Simulation summary

Compound & Space group & System & Functional & Calculated VBM–CBM gap [eV] \\
\hline
GeSiO$_4$ & #5 & uniaxial strain ε = -0.75% along [100] & DFT-PBE & 4.4 \\